{"formula": "aqueous cleavage of the Ge-Ge bond of GeH3-GeH3 (a cluster model of germanium) by HF2⁻", "case": "adduct-free direct pathway, 1 M etchant, 3 added explicit waters", "xc": "ωB97M-V/SMD//B3LYP-D4", "remark": "this method missed its lab check; in ωB97M-V/SMD it lies below a neighboring minimum, so is no barrier from that side", "Gibbs energy of the second transition state relative to the separated reactants (H transfer, 25 °C) [kJ/mol]": 135.9}
{"formula": "SiF3–OSi(OH)3 + H2O (aqueous Si–O cleavage, SiO2 cluster model)", "case": "associative pathway in pure water, 3 extra explicit H2O", "xc": "ωB97M-V/SMD//B3LYP-D4", "remark": "this method missed its lab check; in ωB97M-V/SMD it lies below a neighboring minimum, so is no barrier from that side", "Gibbs energy of the second transition state relative to the separated reactants (H transfer, 25 °C) [kJ/mol]": 6.3}
{"formula": "aqueous cleavage of the Si-O bond of SiF2-O in the ring SiF2O(SiH2O)3 (a cluster model of SiO2) by HF with H3O⁺", "case": "3 additional explicit water molecules, 1 M preassociated etchant, associative pathway", "xc": "r2SCAN-D4/SMD//B3LYP-D4", "remark": "this method missed its lab check; in ωB97M-V/SMD it lies below a neighboring minimum, so is no barrier from that side", "Gibbs energy of the second transition state relative to the separated reactants (H transfer, 25 °C) [kJ/mol]": 43.2, "Gibbs energy of the third transition state relative to the separated reactants (Si-O breaks, 25 °C) [kJ/mol]": 48.7}
{"formula": "aqueous cleavage of the Si-N bond of SiF3-NHSiH3 (a cluster model of silicon nitride) by water (helped by acetic acid)", "case": "plus 3 explicit H2O, etchant conc. 1 M, proceeding associatively", "xc": "PBE0-D3(BJ)/SMD//B3LYP-D4", "remark": "this method missed its lab check; in ωB97M-V/SMD it lies below a neighboring minimum, so is no barrier from that side", "Gibbs energy of the second transition state relative to the separated reactants (H transfer, 25 °C) [kJ/mol]": 4.6}
{"formula": "Ge-Ge bond-breaking step in germanium etching by aqueous F⁻ (cluster model GeH(GeH3)F-GeH3)", "case": "plus 3 explicit H2O, etchant conc. 1 M, proceeding associatively", "xc": "LC-ωPBE-D3(BJ)/SMD//B3LYP-D4", "remark": "this method missed its lab check; in ωB97M-V/SMD it lies below a neighboring minimum, so is no barrier from that side", "Gibbs energy of the second transition state relative to the separated reactants (Ge-O forms and Ge-Ge breaks, 25 °C) [kJ/mol]": 140.8}
{"formula": "In-P bond oxidation in an aqueous medium with Br2 as the oxidizing agent (InP represented by an InCl2(H2O)-PH2 cluster)", "case": "with 3 extra water molecules treated explicitly, 1 mol L⁻¹ etchant, oxidation via a multistep mechanism", "xc": "LC-ωPBE-D3(BJ)/SMD//B3LYP-D4", "remark": "this method missed its lab check; the vibrations don't confirm a saddle; includes the metal's uptake of water; the metal may hold too few waters", "Gibbs energy of the second transition state relative to the separated reactants (In-P breaks, 25 °C) [kJ/mol]": -155.2}
{"formula": "aqueous cleavage of the Si-Si bond of SiH3-SiH3 (a cluster model of silicon) by water", "case": "extra explicit H2O: 3, medium: pure water, mechanism: direct with no adduct", "xc": "DLPNO-CCSD(T)/CBS//B3LYP-D4 plus ωB97M-V/SMD solvation", "remark": "this method missed its lab check; in ωB97M-V/SMD it lies below a neighboring minimum, so is no barrier from that side", "Gibbs energy of the second transition state relative to the separated reactants (2 H transfers, 25 °C) [kJ/mol]": 118.9}
{"formula": "aqueous cleavage of the Si-O bond of Si(OSi(OH)3)2F-OSi(OH)3 (a cluster model of SiO2) by acid hydrolysis with H3O⁺", "case": "plus 3 explicit H2O, etchant conc. 1 M, proceeding associatively", "xc": "PBE0-D3(BJ)/SMD//B3LYP-D4", "remark": "this method missed its lab check; in ωB97M-V/SMD it lies below a neighboring minimum, so is no barrier from that side; probably too high, as the hydronium must stay beside the bond", "Gibbs energy of the second transition state relative to the separated reactants (H transfer, 25 °C) [kJ/mol]": 89.8, "Gibbs energy of the third transition state relative to the separated reactants (Si-O breaks and H transfer, 25 °C) [kJ/mol]": 87.7}
{"formula": "reaction of Si(OH)2F-OH with H3PO4 in water that breaks the Si-O bond", "case": "plus 3 explicit H2O, etchant conc. 1 M, proceeding associatively", "xc": "ωB97M-V/C-PCM//B3LYP-D4", "remark": "this method missed its lab check; in ωB97M-V/SMD it lies below a neighboring minimum, so is no barrier from that side", "Gibbs energy of the second transition state relative to the separated reactants (H transfer, 25 °C) [kJ/mol]": 19.8}
{"formula": "Hf-N bond breaking by aqueous H3PO4 etchant on surface-oxidized Hf nitride (surface cluster model Hf(OH)3-NHHf(OH)3)", "case": "3 additional explicit water molecules, 1 M etchant, pathway in which the metal first binds the incoming group", "xc": "ωB97M-V/C-PCM//B3LYP-D4", "remark": "this method missed its lab check; no saddle was found, so a constrained structure stands in for it; includes the metal's uptake of water; the metal may hold too few waters; forms with a further bridge, which can be much lower, were left out", "Gibbs energy of the second transition state relative to the separated reactants (Hf-N breaks, 25 °C) [kJ/mol]": -141.4}
{"formula": "aqueous cleavage of the In-O bond of In(OH)2(H2O)-OSn(OH)3 (a cluster model of an oxide of In, Ga, Zn or Sn, such as IGZO or ITO) by oxalic acid", "case": "3 additional explicit water molecules, 1 M etchant, pathway in which the metal first binds the incoming group", "xc": "PBE0-D3(BJ)/SMD//B3LYP-D4", "remark": "this method missed its lab check; no saddle was found, so a constrained structure stands in for it; includes the metal's uptake of water; the metal may hold too few waters; forms with a further bridge, which can be much lower, were left out", "Gibbs energy of the second transition state relative to the separated reactants (In-O forms, 25 °C) [kJ/mol]": -14.3}
{"formula": "acid hydrolysis of the Si-O bond in the silicon oxynitride cluster model Si(NHSiH3)(OSiH3)(OH)-OSiH3 by aqueous H3O⁺", "case": "plus 3 explicit H2O, etchant conc. 1 M, proceeding associatively", "xc": "PBE0-D3(BJ)/SMD//B3LYP-D4", "remark": "this method missed its lab check; in ωB97M-V/SMD it lies below a neighboring minimum, so is no barrier from that side", "Gibbs energy of the second transition state relative to the separated reactants (H transfer, 25 °C) [kJ/mol]": 36.3}